First-principles data

BaV2O6(001) (C222) / DFT-r2SCAN (remark: may be polar) / surface energy per unit area 1.68 J/m^2
Ni2Ga(21-30) (P63/mmc), spin polarisation off / DFT-r2SCAN / surface energy per unit area 1.94 J/m^2